DFT results

FrZnVP6O18 (P1)
functional: r2SCAN+U
conduction-band effective mass: 25.00 m0